At the DFT (r2SCAN) level, CrMo2Si (P42/mmc, No. 131) shows an ε2 at 3 eV excluding the intraband (Drude) term of 22 and an ε2 at 5 eV excluding the intraband (Drude) term of 12.
At the DFT (r2SCAN) level, SnNb2Ta (P4/mmm, No. 123) shows an ε2 at 0.5 eV excluding the intraband (Drude) term of 44, an ε2 at 0.75 eV excluding the intraband (Drude) term of 40, an ε2 at 1 eV excluding the intraband (Drude) term of 41, an ε2 at 1.25 eV excluding the intraband (Drude) term of 42, an ε2 at 1.5 eV excluding the intraband (Drude) term of 33 and an ε2 at 2 eV excluding the intraband (Drude) term of 25.
According to DFT (r2SCAN), RhLa4Si (C2/c, No. 15) has an ε2 at 0.5 eV excluding the intraband (Drude) term of 70, an ε2 at 0.75 eV excluding the intraband (Drude) term of 54, an ε2 at 1 eV excluding the intraband (Drude) term of 39, an ε2 at 1.25 eV excluding the intraband (Drude) term of 27, an ε2 at 1.5 eV excluding the intraband (Drude) term of 25 and an ε2 at 2 eV excluding the intraband (Drude) term of 21.
At the DFT (r2SCAN) level, AgNiSrGe2 (I-4m2, No. 119) shows an ε2 at 0.5 eV excluding the intraband (Drude) term of 35, an ε2 at 0.75 eV excluding the intraband (Drude) term of 18, an ε2 at 1 eV excluding the intraband (Drude) term of 13, an ε2 at 1.25 eV excluding the intraband (Drude) term of 11, an ε2 at 1.5 eV excluding the intraband (Drude) term of 9.7 and an ε2 at 2 eV excluding the intraband (Drude) term of 8.0.